Relaxed structures from a DFT study of CoCp(CO)2 adsorbed on bare NiSi(010), in the setting Pnma, whose b is the shortest axis

They can include metastable forms and reference structures, such as a clean host or a free molecule. Learned potentials proposed many of the starting structures, and made any amorphous part.

A slab (C7CoH5Ni40O2Si40), relaxed in r2SCAN+rVV10 with the first 32 atoms held:
95
Lattice="10.1792 0 0 0 11.0949 0 0 0 28" pbc="T T F"
Si 4.181 0.468 5
Si 9.271 0.468 5
Si 1.636 2.305 5
Si 6.726 2.305 5
Ni 5.048 3.819 5
Ni 10.138 3.819 5
Ni 2.503 4.502 5
Ni 7.593 4.502 5
Si 4.181 6.016 5
Si 9.271 6.016 5
Si 1.636 7.853 5
Si 6.726 7.853 5
Ni 5.048 9.367 5
Ni 10.138 9.367 5
Ni 2.503 10.049 5
Ni 7.593 10.049 5
Ni 2.586 1.046 6.674
Ni 7.676 1.046 6.674
Ni 0.041 1.728 6.674
Ni 5.131 1.728 6.674
Si 3.453 3.242 6.674
Si 8.543 3.242 6.674
Si 0.908 5.079 6.674
Si 5.998 5.079 6.674
Ni 2.586 6.593 6.674
Ni 7.676 6.593 6.674
Ni 0.041 7.276 6.674
Ni 5.131 7.276 6.674
Si 3.453 8.79 6.674
Si 8.543 8.79 6.674
Si 0.908 10.627 6.674
Si 5.998 10.627 6.674
Si 4.149 5.866 8.208
Si 9.298 5.866 8.215
Si 1.624 7.997 8.223
Si 6.733 8.022 8.189
Ni 5.03 3.74 8.346
Ni 5.017 9.446 8.339
Ni 7.59 10.138 8.337
Si 4.171 0.528 8.388
Si 9.288 0.553 8.42
Si 1.617 2.195 8.441
Si 6.727 2.249 8.368
Ni 10.123 3.733 8.37
Ni 2.456 4.404 8.389
Ni 7.573 4.42 8.356
Ni 10.105 9.463 8.39
Ni 2.483 10.135 8.371
Ni 7.687 6.619 9.611
Ni 5.128 7.262 9.623
Ni 2.553 6.614 9.716
Ni 0.022 7.276 9.7
Si 5.973 5.176 9.881
Si 3.44 8.734 9.916
Si 0.833 5.128 9.985
Si 8.467 8.755 9.978
Ni 7.661 1.073 10.092
Ni 5.146 1.691 10.097
Si 3.491 3.226 10.126
Si 6.081 10.533 10.125
Ni 2.619 1.077 10.243
Ni 0.009 1.697 10.223
Si 8.558 3.297 10.18
Si 0.941 10.617 10.173
Ni 2.503 4.755 11.43
Ni 4.976 4.154 11.527
Ni 7.506 4.885 11.473
Si 6.792 7.442 11.537
Ni 5.038 8.951 11.471
Ni 10.098 9.102 11.481
Si 6.645 2.625 11.627
Si 9.325 6.318 11.556
Si 4.209 6.377 11.556
Si 1.744 7.705 11.566
Ni 2.563 9.873 11.571
Si 1.62 2.632 11.692
Ni 10.024 4.101 11.744
Si 4.401 0.19 11.758
Si 9.143 0.207 11.793
Ni 7.505 9.71 11.791
Co 10.103 1.894 12.907
C 5.616 0.555 13.308
C 6.74 1.658 13.268
C 6.387 10.374 13.525
C 8.089 0.971 13.594
C 9.59 3.471 13.668
C 7.754 10.601 13.689
C 0.992 0.983 13.905
H 5.896 9.495 13.928
H 6.544 2.403 14.046
H 4.953 0.724 14.166
H 8.413 9.911 14.206
O 1.733 0.37 14.542
H 8.505 1.304 14.545
O 9.21 4.091 14.573

A slab (C7CoH5Ni40O2Si40), relaxed in rev-vdW-DF2 with the first 32 atoms held:
95
Lattice="10.2708 0 0 0 11.1947 0 0 0 28.252" pbc="T T F"
Si 4.219 0.472 5.045
Si 9.354 0.472 5.045
Si 1.651 2.326 5.045
Si 6.787 2.326 5.045
Ni 5.093 3.853 5.045
Ni 10.229 3.853 5.045
Ni 2.526 4.543 5.045
Ni 7.661 4.543 5.045
Si 4.219 6.07 5.045
Si 9.354 6.07 5.045
Si 1.651 7.924 5.045
Si 6.787 7.924 5.045
Ni 5.093 9.451 5.045
Ni 10.229 9.451 5.045
Ni 2.526 10.139 5.045
Ni 7.661 10.139 5.045
Ni 2.609 1.055 6.734
Ni 7.745 1.055 6.734
Ni 0.041 1.744 6.734
Ni 5.177 1.744 6.734
Si 3.484 3.271 6.734
Si 8.62 3.271 6.734
Si 0.916 5.125 6.734
Si 6.052 5.125 6.734
Ni 2.609 6.652 6.734
Ni 7.745 6.652 6.734
Ni 0.041 7.341 6.734
Ni 5.177 7.341 6.734
Si 3.484 8.869 6.734
Si 8.62 8.869 6.734
Si 0.916 10.723 6.734
Si 6.052 10.723 6.734
Si 4.166 5.952 8.303
Si 9.376 5.952 8.313
Si 1.624 8.031 8.324
Si 6.782 8.066 8.281
Si 6.777 2.279 8.431
Ni 5.073 3.788 8.406
Ni 10.215 3.785 8.436
Ni 7.647 4.469 8.424
Ni 5.065 9.521 8.409
Ni 2.505 10.209 8.431
Ni 7.657 10.215 8.404
Si 4.198 0.524 8.452
Si 9.36 0.549 8.485
Si 1.617 2.227 8.502
Ni 2.476 4.459 8.456
Ni 10.198 9.536 8.46
Ni 7.75 6.676 9.747
Ni 5.167 7.324 9.765
Ni 2.57 6.678 9.883
Ni 0.018 7.343 9.864
Si 6.028 5.208 9.959
Si 3.477 8.828 10.005
Si 0.853 5.16 10.087
Si 8.55 8.847 10.069
Ni 7.734 1.082 10.161
Ni 5.196 1.706 10.164
Si 3.527 3.246 10.17
Si 8.648 3.32 10.24
Si 6.137 10.643 10.192
Si 0.961 10.726 10.225
Ni 2.648 1.09 10.301
Ni 0.015 1.715 10.292
Ni 2.53 4.72 11.535
Ni 5.028 4.131 11.602
Ni 7.563 4.854 11.559
Ni 5.086 9.107 11.558
Ni 10.175 9.277 11.578
Si 6.714 2.609 11.709
Si 4.245 6.336 11.672
Si 9.369 6.293 11.67
Si 6.832 7.574 11.653
Si 1.727 7.877 11.677
Ni 2.599 10.02 11.652
Si 1.644 2.604 11.795
Si 4.446 0.235 11.854
Si 9.207 0.247 11.885
Ni 10.119 4.094 11.85
Ni 7.567 9.83 11.888
Co 10.204 1.898 13.025
C 5.667 0.577 13.418
C 6.799 1.669 13.376
C 6.426 10.486 13.63
C 8.141 0.973 13.71
C 9.688 3.504 13.768
C 7.8 10.704 13.804
H 5.923 9.604 14.033
C 0.985 0.99 14.065
H 6.603 2.44 14.14
H 4.991 0.755 14.274
H 8.459 10.005 14.324
O 1.715 0.392 14.743
H 8.574 1.32 14.658
O 9.309 4.113 14.692

A slab (C7CoH5Ni40O2Si40), relaxed in vdW-DF2 with the first 32 atoms held:
95
Lattice="10.5823 0 0 0 11.5342 0 0 0 29.1088" pbc="T T F"
Si 4.347 0.486 5.198
Si 9.638 0.486 5.198
Si 1.701 2.396 5.198
Si 6.992 2.396 5.198
Ni 5.248 3.97 5.198
Ni 10.54 3.97 5.198
Ni 2.602 4.68 5.198
Ni 7.894 4.68 5.198
Si 4.347 6.254 5.198
Si 9.638 6.254 5.198
Si 1.701 8.164 5.198
Si 6.992 8.164 5.198
Ni 5.248 9.738 5.198
Ni 10.54 9.738 5.198
Ni 2.602 10.447 5.198
Ni 7.894 10.447 5.198
Ni 2.688 1.087 6.938
Ni 7.98 1.087 6.938
Ni 0.043 1.796 6.938
Ni 5.334 1.796 6.938
Si 3.59 3.37 6.938
Si 8.881 3.37 6.938
Si 0.944 5.28 6.938
Si 6.236 5.28 6.938
Ni 2.688 6.854 6.938
Ni 7.98 6.854 6.938
Ni 0.043 7.564 6.938
Ni 5.334 7.564 6.938
Si 3.59 9.138 6.938
Si 8.881 9.138 6.938
Si 0.944 11.048 6.938
Si 6.236 11.048 6.938
Si 6.982 2.391 8.646
Ni 5.257 3.952 8.627
Si 4.267 6.178 8.576
Si 9.634 6.198 8.622
Si 1.645 8.208 8.628
Si 6.984 8.257 8.576
Ni 2.606 10.457 8.642
Ni 7.915 10.466 8.643
Si 4.335 0.483 8.658
Si 9.643 0.515 8.719
Si 1.634 2.365 8.694
Ni 10.547 3.981 8.67
Ni 2.574 4.613 8.694
Ni 7.914 4.612 8.693
Ni 5.248 9.796 8.67
Ni 10.537 9.812 8.705
Ni 5.283 7.523 10.141
Ni 7.957 6.901 10.206
Si 6.218 5.384 10.255
Ni 10.576 7.558 10.33
Si 3.548 9.072 10.295
Ni 7.991 1.134 10.409
Ni 2.712 1.15 10.437
Ni 5.355 1.727 10.417
Si 3.661 3.292 10.364
Si 0.901 5.33 10.422
Ni 2.613 6.921 10.355
Si 8.826 9.108 10.384
Si 1.019 11.095 10.427
Si 6.354 11.059 10.433
Si 8.957 3.324 10.49
Ni 0.035 1.725 10.577
Ni 5.23 9.584 11.715
Ni 5.212 4.124 11.82
Ni 2.646 4.724 11.789
Ni 7.814 4.773 11.784
Ni 10.436 9.812 11.873
Ni 2.706 10.447 11.895
Si 1.791 2.609 12.049
Si 6.915 2.602 12.022
Si 9.571 6.234 11.982
Si 4.383 6.282 12.003
Si 6.869 7.991 12.028
Si 1.655 8.381 12.012
Ni 7.793 10.165 12.116
Si 4.614 0.278 12.201
Ni 10.491 4.092 12.155
Si 9.397 0.395 12.344
Co 0.221 1.934 13.445
C 6.954 1.71 13.732
C 5.738 0.696 13.854
C 8.254 0.901 14.054
C 10.289 3.6 14.174
C 6.401 10.957 14.298
C 7.76 11.056 14.402
H 6.838 2.501 14.48
C 1.141 0.93 14.589
H 5.009 1.044 14.595
H 5.838 10.079 14.586
H 8.4 10.292 14.824
H 8.821 1.348 14.871
O 9.938 4.201 15.116
O 1.823 0.317 15.302
